Computed values

pristine (110) surface of rutile TiO2, ordered monolayer of the amine C4H11N (R-NH2 → RNH2*, R = butyl), coverage 2.61 molecules nm⁻², 1 per surface cell by BEEF-vdW on rev-vdW-DF2 geometries (remark: not checked against measurements; sensitive to the slab's thickness) -> SAM formation energy per molecule vs the unfunctionalized surface and gas-phase precursor (negative if exothermic) -1.21 eV